First-principles data

Calculations on the tungsten aluminum germanide WAlGe (space group P3_212) with r²SCAN yield a formation energy of -0.08 eV per atom.
Calculations on the cesium lithium beryllium hydride CsLiBeH4 (space group P2_1/m) with r²SCAN yield a formation energy of -0.37 eV per atom.
Calculations on the Hf-Fe-Co compound Hf2Fe2Co5 (space group Fmmm) with r²SCAN yield a formation energy of -0.20 eV per atom.
With r²SCAN, we obtain for the sodium palladium plutonium sulfide NaPdPu2S4 (space group Cmcm) a formation energy of -1.64 eV per atom.
With r²SCAN, we obtain for Ni5SnGe (space group P4/mmm) a formation energy of -0.16 eV per atom.
With r²SCAN, we obtain for the Mg-Ni-In compound MgNi6In5 (space group Immm) a formation energy of -0.14 eV per atom.
Calculations on NaSr4Sb3O12 (space group P21/c) with r²SCAN yield a formation energy of -2.37 eV per atom.
Calculations on the thallium indium actinium iodide TlIn2AcI6 (space group R3) with r2SCAN+rVV10 yield a formation energy of -1.00 eV per atom.